DFT results

compound	space group	system	theory	result
Co7O2(AsO6)(AsO4)	Imma	at 600 K	r2SCAN+U	lattice thermal conductivity 4.2 W/(m K); isotopically pure lattice thermal conductivity 4.2 W/(m K); lattice thermal conductivity in 100 nm grains 3.2 W/(m K); lattice thermal diffusivity 1.2 mm²/s; isochoric heat capacity 3.58 MJ/(m³ K); heat capacity weighted anharmonic linewidth percent of frequency 4.3
CuAl2O4	I41/amd	at 300 K	r²SCAN	lattice thermal conductivity 6.2 W/(m K); isotopically pure lattice thermal conductivity 6.2 W/(m K); lattice thermal conductivity in 100 nm grains 4.8 W/(m K); lattice thermal diffusivity 2.0 mm²/s; isochoric heat capacity 3.08 MJ/(m³ K); heat capacity weighted anharmonic linewidth percent of frequency 2.6
Ag3TaTe2Se2	Cmm2, orthorhombic	temp. 300 K	r2SCAN+rVV10	lattice thermal conductivity 1.7 W/(m K); isotopically pure lattice thermal conductivity 1.7 W/(m K); lattice thermal conductivity in 100 nm grains 1.0 W/(m K); lattice thermal diffusivity 1.3 mm²/s; isochoric heat capacity 1.31 MJ/(m³ K); heat capacity weighted anharmonic linewidth percent of frequency 2.9
Cu2BeSnS4	I-42m, tetragonal	temp. 300 K	r²SCAN	lattice thermal conductivity 7.2 W/(m K); isotopically pure lattice thermal conductivity 7.3 W/(m K); lattice thermal conductivity in 100 nm grains 3.1 W/(m K); lattice thermal diffusivity 3.6 mm²/s; isochoric heat capacity 1.98 MJ/(m³ K); heat capacity weighted anharmonic linewidth percent of frequency 2.2
ZnNi9O10	P-1, triclinic	temp. 300 K	r2SCAN+U	lattice thermal conductivity 21 W/(m K); isotopically pure lattice thermal conductivity 22 W/(m K); lattice thermal conductivity in 100 nm grains 11 W/(m K); lattice thermal diffusivity 5.8 mm²/s; isochoric heat capacity 3.66 MJ/(m³ K); heat capacity weighted anharmonic linewidth percent of frequency 1.7
Ba3In2(PO4)4	P21/c, monoclinic	temp. 600 K	r²SCAN	lattice thermal conductivity (a) 0.85 W/(m K); lattice thermal conductivity (b) 0.95 W/(m K); lattice thermal conductivity (c) 1.1 W/(m K)
Ca3Se2S	P-3m1, trigonal	temp. 300 K	r2SCAN+rVV10	lattice thermal conductivity 9.6 W/(m K); isotopically pure lattice thermal conductivity 10 W/(m K); lattice thermal conductivity in 100 nm grains 6.3 W/(m K); lattice thermal diffusivity 6.1 mm²/s; isochoric heat capacity 1.57 MJ/(m³ K); heat capacity weighted anharmonic linewidth percent of frequency 0.75
PbB2O3F2	P31m	at 300 K	r²SCAN	lattice thermal conductivity 8.8 W/(m K); isotopically pure lattice thermal conductivity 8.9 W/(m K); lattice thermal conductivity in 100 nm grains 5.3 W/(m K); lattice thermal diffusivity 3.6 mm²/s; isochoric heat capacity 2.42 MJ/(m³ K); heat capacity weighted anharmonic linewidth percent of frequency 1.2